Calculated properties

Calculations on a surface W atom (bonded to H and 10 W, and to C of the adsorbate; 0.1 Å above the adsorbate-free surface's top heavy atom; one of 2 alike) beside reacted SiH3(NiPr2) (split into C6H16NSi (on W) and H (on W)) on bare W(110) (coverage 0.88 per nm²) with r²SCAN on r²SCAN+rVV10 geometries (remark: other products may be lower) yield a ground-state QTAIM charge of W of 0.43 e, an atoms-in-molecules (AIM) charge on W with the core vacancy present and its charge counted of -0.16 e and a highest minus lowest initial-state W 4f7/2 core-level shift (CLS) among like atoms of 0.10 eV.